DFT results

Compound, Space group, System, Functional, Remark, Result
Ir3RuSe8, R-3, -, SCAN, doubtful, density of states N(E) averaged over approximately E_F ± 0.4 eV 0.611 states/eV per atom
In₂Ga₂As₃Sb, R3m, "(112̄0) surface plane, 8.5 Å thick film", DFT-r2SCAN, -, "calculated direct gap E_g,dir 1.264 eV"